Computed values

compound & symmetry & theory & density of states within about 0.2 eV of the Fermi level [states/eV per atom] \\
\hline
orthorhombic Ag1 Mo6 & Fmmm, orthorhombic & optPBE-vdW & 0.640 \\